First-principles data

InCrO2 (R-3m, rhombohedral), (11-20) slab, 9.0 Å thick; MVS; magnetization M 0.75 μ_B/atom
Zr3Fe2Rh, (110)-oriented film, t_film ≈ 9 Å, surface ∥ parent {110}_cubic; HSE12; magnetization M 0.35 μ_B/atom
Fe2Co4Si3Ge (Pmm2, orthorhombic); DFT (PBEsol); magnetization M 0.45 μ_B/atom
NpO (Fm-3m, cubic); DFT (PBEsol); magnetization M 1.68 μ_B/atom
CrFeIr6 (Pmma); BEEF-vdW (remark: not the ground state); magnetization M 0.52 μ_B/atom
Co2Ag2Cu (C2/m, monoclinic), (001) slab, 16.6 Å thick; HSE12s; magnetization M 0.86 μ_B/atom
KLa2MnO5 (Immm); optB86b-vdW; magnetization M 0.44 μ_B/atom
α-TiCl3 (R-3, rhombohedral), 2D slab, layer number N = 1; r²SCAN+rVV10; magnetization M 0.25 μ_B/atom
Mn2IrN (P-6m2, hexagonal), (11-20) slab, 11.9 Å thick; DFT (PBEsol) (remark: doubtful); magnetization M 0.14 μ_B/atom
Ru2Co3, (100) film, about 11 Å thick ({211} on the underlying cubic axes), with Ag for the outermost Ru; r2SCAN meta-GGA; magnetization M 1.28 μ_B/atom
Cs2Rh2NiS4, (110)-oriented film, ca. 8 Å thick, in the ordered crystal's own setting, outermost S sites occupied by Se; DFT (PBEsol); magnetization M 0.07 μ_B/atom
CdVO3 (Pnma, orthorhombic), (100) slab, 14.3 Å thick; r²SCAN+D3(BJ); magnetization M 0.20 μ_B/atom
Co2Pt (Pnma), (100) surface, 7.7 Å film; r2SCAN meta-GGA; magnetization M 1.48 μ_B/atom
MnWPtNi (Pmmm, orthorhombic); DFT (PBEsol); magnetization M 0.25 μ_B/atom
Mn2ZnC (P63/mmc), (10-10) surface, 7.3 Å film; r2SCAN meta-GGA; magnetization M 1.52 μ_B/atom
Mg2Sc2Co (I4/mmm, tetragonal), (101) slab, 12.3 Å thick; DFT-LDA; magnetization M 0.05 μ_B/atom